With EAM (force field), we obtain for Pt12CuNi2 (space group I4/m) a lowest optical phonon at the zone centre (negative if imaginary) of 82.81 cm⁻¹.
With DFT (LDA), we obtain for SnTi4C2Se (space group No. 187) (remark: doubtful: it includes the strain energy of another functional's geometry) a formation energy of -1.03 eV per atom.
With BEEF-vdW, we obtain for Ag2SmLiP2 (space group No. 164) (remark: doubtful: it includes the strain energy of another functional's geometry) a formation energy of -0.55 eV per atom.
Calculations on Mn3HgS2Te2 (space group No. 160) with DFT-HSE06 yield a largest spin moment on one atom of 4.540 μB.
With DFT-r2SCAN, we obtain for Ag5Ti2 (space group No. 166) (at 12 GPa) a density of states within about 0.2 eV of the Fermi level of 0.520 states/eV per atom.
With DFT-HSE06, we obtain for Mn2Ba3S6 (space group No. 139) (spins ferromagnetic) a largest spin moment on one atom of 4.021 μB.
Calculations on ordered Cd0.5Zn0.5S (space group No. 123) with PET-OMAD-S (machine-learned potential) yield an elastic constant C44 of 38.49 GPa, a Poisson's ratio (Hill average) of 0.290, a longitudinal speed of sound in a polycrystal of 4.972 km/s, a transverse speed of sound in a polycrystal of 2.705 km/s and an elastic Debye temperature of 343.1 K.
With DFT-HSE06, we obtain for V7Ta (space group No. 139) (at 8 GPa) a density of states within about 0.2 eV of the Fermi level of 1.206 states/eV per atom.
With DFT-r2SCAN, we obtain for YGaN2 (space group R-3m) a calculated smallest direct gap of 2.377 eV.
With DFT-HSE06, we obtain for GaAl6P4As3 (space group No. 160) (-1.6% biaxial strain in the (0001) plane) a strain normal to the (0001) plane of 0.819 %.
Calculations on ordered Mg0.5Hg0.5S (space group No. 8) (+2% biaxial strain in the (001) plane) with r²SCANh yield a calculated smallest direct gap of 2.014 eV.
Calculations on TaWAs2 (space group Imm2) with HISS yield a density of states within about 0.2 eV of the Fermi level of 0.321 states/eV per atom.